At the r2SCAN level, CaMgAgY in F-43m (+2.4% uniaxial strain along [110]) shows a N(E) within ~0.2 eV of E_F of 0.743 states/eV per atom, a ⟨v_F⟩ of 4.506 10⁵ m/s, a strain energy per atom of 2.655 meV/atom and a uniaxial stress σ (positive in tension) of 1.362 GPa.
According to HSE12+SOC, HfIrCu in Cmcm (+1.6% biaxial strain in the (010) plane, other dimensions held) has a N(E) within ~0.2 eV of E_F of 0.373 states/eV per atom, a strain energy per atom of 10.62 meV/atom and an average in-plane stress (σ_xx + σ_yy)/2 (tensile > 0) of 6.365 GPa.